According to LAK on r2SCAN geometries, a Ga atom (bonded to 4 O at 1.83 to 1.92 Å) in amorphous InGaZnO4 (cooled at 270 K/ps) (defect-free, quenched sample 4) (remark: such values missed their lab check; a learned potential made the glass) has a ⁷¹Ga quadrupolar coupling constant C_Q of 17.6 MHz.